formula	space group	system	theory	remark	result
NH3* + O* → NH2* + OH* on Mo(321)	-	-	optB88-vdW//rev-vdW-DF2	not checked against measurements	reaction energy for separately adsorbed reactants and products -0.53 eV
4H-SiC	P63mc, no. 186	tin replacing silicon (SnSi), polytype 4H, site Si_h, defect charge q = 0, directional avg.	r²SCAN + T-matrix and Boltzmann transport	this method missed its lab check	defect concentration at which κ_latt(300 K) is 10% below its defect-free value 1.5e+18 cm⁻³; defect concentration at which κ_latt(300 K) is 50% below its defect-free value 4.8e+19 cm⁻³
PH3 adsorbate on the clean (110) surface of tungsten	-	coverage 0.88 per nm², reacted: split into PH (on W) and 2 × H (on W), 2 P-H bonds opened	vdW-DF2	the same calculation in r2SCAN+rVV10 missed its lab check; other products may be lower	ΔE_ads, reactive, from the gas phase (exothermic < 0) -2.72 eV
gaseous RuCpEt⁻	-	doublet, anion of: (cyclopentadienyl)(ethyl)ruthenium	B2GP-PLYP-D3(BJ)//ωB97X-D3(BJ)	-	E_el(quartet) − E_el(doublet) 0.81 eV
orthorhombic NiSi	Pnma, no. 62	suspended 1.09 nm diameter [100]-oriented nanowire, periodic Ni20Si20 cell of 40 atoms, current parallel to the wire, at 300 K	r²SCAN	not checked against measurements; partly reconstructed from the ideal cut	ballistic conductance at E − E_F = -0.2 eV 3.50 G₀; ballistic conductance at E − E_F = -0.1 eV 3.94 G₀; ballistic conductance at E − E_F = +0.1 eV 3.64 G₀; ballistic conductance at E − E_F = +0.2 eV 3.29 G₀
tetragonal OsTa2B2	P4/mnc, no. 128	relaxed using the r2SCAN functional	r²SCAN + spin-orbit coupling	-	a-axis ρ₀λ figure of merit in the constant-mean-free-path approximation 25.9 ×10⁻¹⁶ Ω m²; ρ₀λ product along c (constant mean free path approximation) 16.9 ×10⁻¹⁶ Ω m²; resistivity-mean free path product ρλ in the constant-λ approximation (from the orientationally averaged conductivity) 22.0 ×10⁻¹⁶ Ω m²
1T-TiS2 monolayer, free-standing, with adjacent upper-face and lower-face S vacancies at minimum separation and one Al atom	-	at its adsorption site	r²SCAN+rVV10	this method missed its lab check	distance of the atom from the monolayer mid-plane 2.93 angstrom
zincblende Si0.5Ge0.5	-	interstitial zirconium (Zr_i), ordered phase of the alloy, lowest-energy point on the hopping path	HSE	not checked against measurements	elastic dipole P at charge +1, Fermi level at the valence band maximum, with P_ij = P δ_ij (positive for expansion of the host) 9.7 eV
molecular N2 at an interstitial site in a-InGaZnO4 with a reduced density of 5.53 g/cm³	-	relative to N2 gas with E_F at the conduction band minimum, for a void-adjacent site whose q = 0 configuration is molecular N2 with neither N metal-bound	HISS	a learned potential made the glass; not checked against measurements; without dispersion; one site in one model	formation energy at charge 0 0.53 eV
bare Cu(100) surface	-	HfCl4 adsorbed, supercell area 1.01 nm², p_gas = 10 Pa	transition-state theory on rev-vdW-DF2//r²SCAN+rVV10	this method missed its lab check on desorption	log10(θ) at adsorption-desorption equilibrium for the intact molecule, 250 °C, reactions ignored -3.5
bare Ge(100), with buckled dimers (p(2×2))	-	N atom (bonded to 2 H and C, and to Ge of the surface) of intact adsorbed aniline, coverage 0.78 per nm²	PBEsol ΔSCF on r²SCAN+rVV10 geometries	not checked against measurements	N 1s photoemission binding-energy shift ΔE_b from the N site bonded to 2 H and C in an isolated aniline molecule 0.46 eV
isolated slab with 5 metal-atom layers built from bulk non-polar Pbcn HfO2 in the (101) orientation	-	indices based on a 4.9 × 5.7 × 5.2 Å unit cell, bare surfaces	r²SCAN+rVV10	not checked against measurements	mean bond distance from surface O to its 2 nearest-neighbor cations 2.00 angstrom; Bader partial charge averaged over surface oxygen atoms bridging 2 cations -1.26 e; mean bond distance from surface O to its 3 nearest-neighbor cations 2.14 angstrom; Bader partial charge averaged over surface oxygen atoms bridging 3 cations -1.34 e
monoclinic ZrO2	-	hydrogen-silicon pair (H_i–Si_Zr), charge -1, C1 symmetry, local vibrational mode: the 2nd highest of 6, a bend or wag of H across its bond to Si	r²SCAN	-	fraction of the mode's kinetic energy localized on the defect's H atom 0.50; mode kinetic energy fraction on O at 1.63 Å from the defect's Si 0.26; fraction of the mode's kinetic energy localized on the defect's Si atom 0.10; mode kinetic energy fraction on O at 1.64 Å from the defect's Si 0.10
a-In–Ga–Zn–O with cation ratio In:Ga:Zn = 1:3:2	-	O atom (bonded to 2 Ga and 1 Zn; 2.56 Å from the defect) at an O vacancy holding one H (charge -1; as H on metal; the missing O was bonded to 1 Ga and 3 Zn; nearest metals Ga at 1.6 Å, Zn at 1.6 Å, Ga at 2.0 Å, Ga at 3.2 Å and Ga at 3.3 Å)	LAK on r²SCAN geometries	such values missed their lab check; a learned potential made the glass; it may ionize in a larger cell; metals trap two of the electrons, and in HSE06 such forms are almost never as stable as charge +1	NQCC C_Q for ¹⁷O 3.92 MHz
single adatom of Mo on Co(0001) with one quarter of its top-layer sites taken by Pt	-	-	RPBE	functionals disagree on its spin; the added element's arrangement is assumed	d_min(adatom–Co) at the lowest-energy adsorption site 2.25 angstrom; Δz from the clean surface's topmost atom, at the most stable binding site 1.42 angstrom; Bader charge at the most stable site 0.51 e; magnitude of the Hirshfeld atomic spin population N↑ − N↓ of the adatom at the minimum-energy site 1.14 μ_B
gas-phase dissociation ZrCl4(C2H4)⁺ (in loosely held pieces) → ZrCl4⁺ + C2H4	-	-	ωB97M-V//ωB97X-D3(BJ)	not checked against measurements; DFT may falsely share the charge between the ion's pieces	E_diss at 0 K 1.76 eV
compacted SiO2 glass	-	reaction Si-O + H2O → Si-OH + H-O of one molecule with one Si-O bond, single typical site: bond length 1.61 Å, Si under attack with 4 O neighbors, departing O with 2 Si neighbors and a bond angle of 143°	transition-state theory on r²SCAN+rVV10	not checked against measurements; the glass is a bond-switching model; other bonds change too; may be several orders of magnitude too high; no tunnelling or back reaction	base-10 logarithm of the per-bond reaction rate in s⁻¹ under equilibrium with the gas phase (p = 1 bar, T = 25 °C) -22.5
Co(CH2CHCH2)(CO)3 adsorbed on Co/Si-terminated CoSi(100) precovered with 3.8 CO per nm²	-	1.56 nm² cell	rev-vdW-DF2	-	shortest Co–Si bond length between adsorbate and surface 2.17 angstrom; nearest-neighbor distance from adsorbate Co to surface Co 2.63 angstrom; shortest C–Co bond length between adsorbate and surface 1.83 angstrom; shortest C–Si bond length between adsorbate and surface 2.32 angstrom; shortest O–Si bond length between adsorbate and surface 1.84 angstrom; r_max(Co–C), adsorbate-internal bonds 2.23 angstrom
CH3N(C)CH* on Ru(0001)	-	-	rev-vdW-DF2	-	shortest C–Ru bond length between adsorbate and surface 1.98 angstrom; shortest N–Ru bond length between adsorbate and surface 2.19 angstrom; r_max(C–N), adsorbate-internal bonds 1.47 angstrom; intramolecular C–H bond length of the adsorbed species 1.10 angstrom
a-In–Ga–Zn–O with cation ratio In:Ga:Zn = 5:1:6	-	Ga atom (bonded to 4 O at 1.85 to 1.88 Å), sample 3, generated by quenching, no defect introduced	r²SCAN with semicore states	such values missed their lab check; a learned potential made the glass	NQCC C_Q for Ga-71 -12.6 MHz
non-crystalline In-Zn oxide of metal composition In:Zn = 2:1	-	O atom (bonded to 1 In and 3 Zn; 2.45 Å from the defect) at an O vacancy holding two H (charge +2; as one H on metal and a hydroxyl; the missing O was bonded to 2 In and 2 Zn; nearest metals In at 2.0 Å, Zn at 2.1 Å, In at 2.7 Å, Zn at 3.3 Å and Zn at 3.4 Å)	LAK on r²SCAN geometries	such values missed their lab check; a learned potential made the glass	NQCC C_Q for ¹⁷O -2.08 MHz
hydroxyl-covered (0001) face of alpha-Al2O3 with 15.3 bridged OH groups/nm²	-	band of the bend of OH bonded to two Al (one mode per cell) at the reacting site before the step O-MoF5* + H2O → O-MoF4(OH)* + HF (earlier: MoF6 binds at O-H and loses F as HF), 1.4 nm² surface cell	rev-vdW-DF2	not checked against measurements; less sure, as it couples to atoms that were held	infrared intensity I_⊥ (per cell, field perpendicular to the surface plane) 0.0 km/mol
Si⁺ + SiH3O + 2e⁻ product channel in the electron ionization of gas-phase Si(OSiH3)	-	-	r²SCAN-D4//ωB97X-D3(BJ)	not checked against measurements	thermodynamic threshold energy at 0 K 13.33 eV
amorphous In-Ga oxide (In:Ga = 1:1)	-	Ga atom (bonded to 4 O; 2.63 Å from the defect) at interstitial H (charge +1; as a hydroxyl; nearest metals Ga at 2.5 Å, Ga at 2.6 Å, In at 2.7 Å, In at 3.0 Å and In at 3.0 Å)	r²SCAN	such values missed their lab check; a learned potential made the glass	NQCC C_Q for Ga-71 9.8 MHz; EFG asymmetry parameter η 0.40
Ni(iPr-amd) adsorbed on Ni-terminated δ-Ni2Si(100) (axes b < a < c)	-	iPr-amd: N,N'-diisopropylacetamidinate	rev-vdW-DF2	-	shortest Ni–Si bond length between adsorbate and surface 2.31 angstrom; nearest-neighbor distance from adsorbate Ni to surface Ni 2.39 angstrom; shortest N–Si bond length between adsorbate and surface 1.93 angstrom; shortest N–Ni bond length between adsorbate and surface 2.04 angstrom; longest C-C bond length in the adsorbate 1.54 angstrom; intramolecular Ni–N bond length of the adsorbed species 1.93 angstrom
initially clean NiAl(110) after adsorption of 13.0 I atoms per nm²	-	reaction HI(g) → I(surface) + 1/2 H2(g), 0.92 nm² supercell	rev-vdW-DF2//r²SCAN+rVV10	r2SCAN+rVV10 missed its lab check; a rebuilt layer, which a real surface needn't reach	mean differential reaction energy over the range from zero to this coverage -0.78 eV
cubic AlSb	F-43m, no. 216	interstitial zinc (Zn_i)	HSE	a lower state may be missing; spin-orbit coupling matters here, and is left out; this method missed its lab check	charge-state transition level (+/0) referenced to the VBM 0.62 eV; donor ionization energy (+/0) 1.14 eV
Ti5 cluster adsorbed on clean MgO(100)	-	most stable cluster geometry obtained, surface reaction not included	r²SCAN+rVV10	this method missed its lab check	E_b/n relative to isolated adatoms (positive = attractive) 1.42 eV; ΔE for detaching one adatom to infinite separation on the surface 1.92 eV; formation energy per atom relative to the bulk metal 1.92 eV; cluster binding energy per atom with respect to atoms in vacuum (> 0 if bound) 2.95 eV; splitting energy into 3-atom + 2-atom adsorbed clusters 3.01 eV
gas-phase dissociative electron attachment e⁻ + Rh(hfac)(C2H4)2 → Rh(C2H4)2 + hfac⁻	-	hfac: hexafluoroacetylacetonato	PBE0-D3(BJ)//ωB97X-D3(BJ)	not checked against measurements	thermodynamic threshold energy at 0 K 0.02 eV
isolated slab with 8 metal-atom layers built from bulk ferroelectric Pca21 Hf0.5Zr0.5O2 in the (011) orientation	-	1×2 slab, polar along c, layer-by-layer Hf/Zr ordering, each 75 Å² cell carrying 3 added OH⁻ on its positive face and as many H⁺ on its negative face	one-shot HSE06 on r²SCAN+rVV10 orbitals and geometries	not checked against measurements; it may have no barrier to the lower form; sensitive to the arrangement of H; only metastable; the k-mesh can miss a band edge	bulk-based EA of the positively polarized surface 1.80 eV; electron affinity χ of the negatively poled surface, referenced to the bulk conduction band minimum 1.72 eV
a-In–Ga–Zn–O with cation ratio In:Ga:Zn = 3:1:1	-	O atom (bonded to 1 In and 2 Ga; 3.19 Å from the defect) at an O vacancy holding one H (charge -1; as H on metal; the missing O was bonded to 3 In and 1 Ga; nearest metals Ga at 1.7 Å, In at 2.4 Å, In at 2.6 Å, In at 2.9 Å and In at 3.4 Å)	r²SCAN	not checked against measurements; a learned potential made the glass; it may ionize in a larger cell; metals trap two of the electrons, and in HSE06 such forms are almost never as stable as charge +1; includes a lasting rearrangement of the glass; without the cell's charged background, about 0.2 eV higher per unit of positive charge; with the core hole its sign may differ	O 1s binding energy shift without final-state effects, relative to the O average in the defect-free film 0.08 eV; initial-state O 1s core-level binding energy shift relative to the same atom in the defect-free structure -0.12 eV
Si–O bond-breaking step in the wet etching of SiO2 (modeled by the Si(OH)2F-OSiH3 cluster) by CH3COOH(aq)	-	with 3 extra explicit water molecules and 1 M etchant, via an associative route	r²SCAN-D4/SMD//B3LYP-D4	this method missed its lab check; in ωB97M-V/SMD it lies below a neighboring minimum, so is no barrier from that side	Gibbs activation energy ΔG‡ of TS1 measured from the separate reactants (2 H transfers with formation of the Si-O bond, 25 °C) 31.3 kJ/mol; Gibbs free energy of the second transition state (H transfer) relative to the separated reactants at 25 °C 57.8 kJ/mol